Computed values

[r2SCAN+D4] LaLuS2F2 in C2/m (remark: doubtful: it includes the strain energy of another functional's geometry): energy of mixing ΔE_mix (reference states: LaSF and LuSF, both in space group P63/mmc) = 25.01 meV atom⁻¹